DFT results

| Crystal | Symmetry | System | Theory | Computed highest occupied to lowest unoccupied eigenvalue gap [eV] |
|---|---|---|---|---|
| ordered AlP0.375As0.625 | Cm | neutral antisite arsenic on the aluminum sublattice (site 1 of 8), supercell of 32 atoms | PBE+D3(BJ) | 0.077 |
| Au2P3 | C2/m | cadmium substitutional on gold (2-fold site), 1 out of 12 | WC | 0.000 |
| Ga2NP | P-4m2 | oxygen substitutional on nitrogen, 1 out of 8 | DFT-PBE | 0.000 |
| Ga3PAsSb | P3m1 | Sn substituting for Sb, 1 in 4 | HSEsol | 0.000 |
| ordered Ge0.3Si0.7 | Cm | neutral vacancy on the silicon sublattice (site 7 of 7), supercell of 30 atoms | DFT-PBEsol | 0.000 |
| GaIn2N3 | P3m1 | neutral vacancy on the indium sublattice (site 1 of 4), supercell of 36 atoms | DFT (r2SCAN) | 0.081 |
| Al3AsSb2 | P3m1 | neutral antisite aluminum on the antimony sublattice (site 1 of 4), supercell of 48 atoms | DFT-PBE | 0.000 |
| AuK5As2 | P63/mmc | selenium substitutional on arsenic, 1 out of 8 | DFT-PBEsol | 0.000 |
| CrF3 | R-3c | cobalt substitutional on chromium, 1 out of 8 | DFT-PBEsol | 0.329 |
| MoSnS4 | P-6m2 | (0001) biaxial strain, ε_∥ = +2.4% | PBE+D2 | 0.000 |
| ordered Ge0.875Si0.125 | Cmm2 | neutral vacancy on the germanium sublattice (site 4 of 5), supercell of 32 atoms | optB88-vdW | 0.000 |
| graphite (C) | P63/mmc | substitutional phosphorus (site 1 of 2), 1 out of 48 | AM05 | 0.000 |